DFT-r2SCAN predicts that cubic YScAl4 (F-43m, cubic) has a Fermi-level DOS projected onto Y 4d orbitals (per eV per Y atom) of 0.98, a Fermi-level DOS projected onto Sc 3d orbitals (per eV per Sc atom) of 1.06 and a Fermi-level DOS projected onto Al 3p orbitals (per eV per Al atom) of 0.26. DFT-r2SCAN gives tetragonal YAg8Ga4 (I4/mmm, tetragonal) a Fermi-level DOS projected onto Y 4d orbitals (per eV per Y atom) of 1.04, a Fermi-level DOS projected onto Ag 4d orbitals (per eV per Ag atom) of 0.051, a Fermi-level DOS projected onto Ga 4s orbitals (per eV per Ga atom) of 0.065 and a Fermi-level DOS projected onto Ga 4p orbitals (per eV per Ga atom) of 0.32. DFT-r2SCAN gives tetragonal Ti8AgZn3 (P4/mmm, tetragonal) a Fermi-level DOS projected onto Ti 3d orbitals (per eV per Ti atom) of 0.92, a Fermi-level DOS projected onto Ag 4d orbitals (per eV per Ag atom) of 0.044 and a Fermi-level DOS projected onto Zn 3d orbitals (per eV per Zn atom) of 0.018. DFT-r2SCAN predicts that orthorhombic MgPd8Sb2 (Immm, orthorhombic) has a Fermi-level DOS projected onto Pd 4d orbitals (per eV per Pd atom) of 0.20, a Fermi-level DOS projected onto Sb 5s orbitals (per eV per Sb atom) of 0.053 and a Fermi-level DOS projected onto Sb 5p orbitals (per eV per Sb atom) of 0.37.